- PaCs2Te3O12 (R-3m): DFT-r2SCAN Te 5s orbital occupancy per atom 0.8, mean energy of the filled tellurium 5s states measured from the Fermi level -11.06 eV, Te 5p orbital occupancy per atom 1.2, mean energy of the filled tellurium 5p states measured from the Fermi level -7.78 eV, O 2p orbital occupancy per atom 4.8, mean energy of the filled oxygen 2p states measured from the Fermi level -4.56 eV